{"compound": "SiSn", "space_group": "P-3m1", "system": "-2% uniaxial strain along [11-20]", "method": "HSE", "energy relative to the unstrained cell [meV/atom]": 4.036, "uniaxial stress, positive in tension [GPa]": -2.399}
{"compound": "Zr5SSe9", "space_group": "P3m1", "system": "-1% biaxial strain in the (0001) plane", "method": "r2SCAN+D3(BJ)", "energy relative to the unstrained cell [meV/atom]": 2.281, "mean in-plane stress, positive in tension [GPa]": -1.473}
{"compound": "In2GaAlN4", "space_group": "Imm2", "system": "-1% biaxial strain in the (001) plane", "method": "GFN1-xTB (tight binding)", "energy relative to the unstrained cell [meV/atom]": 0.939, "mean in-plane stress, positive in tension [GPa]": -0.972}
{"compound": "AuSbO2", "space_group": "#166", "system": "(0001)-plane biaxial strain: -1%", "method": "AM05", "energy relative to the unstrained cell [meV/atom]": 0.967, "mean in-plane stress, positive in tension [GPa]": -0.894}
{"compound": "CdHg2S2Se", "space_group": "#160", "system": "(0001)-plane biaxial strain: -2.25%", "method": "r²SCAN", "energy relative to the unstrained cell [meV/atom]": 7.961, "mean in-plane stress, positive in tension [GPa]": -2.027}
{"compound": "CrPt5", "space_group": "#6", "system": "uniaxial [010] strain of +2.4%, laterally clamped", "method": "PET-OMat-S (machine-learned potential)", "energy relative to the unstrained cell [meV/atom]": 8.591, "uniaxial stress, positive in tension [GPa]": 7.304}
{"compound": "Pd2Pb", "space_group": "#194", "system": "(0001)-plane biaxial strain: +2%", "method": "GGA-PBEsol", "energy relative to the unstrained cell [meV/atom]": 11.84, "mean in-plane stress, positive in tension [GPa]": 5.157}
{"compound": "wurtzite InAs", "space_group": "P63mc", "system": "+2.25% shear strain between [0001] and [1-100]", "method": "PET-OMat-S (machine-learned potential)", "energy relative to the unstrained cell [meV/atom]": 0.949, "shear stress [GPa]": 0.469}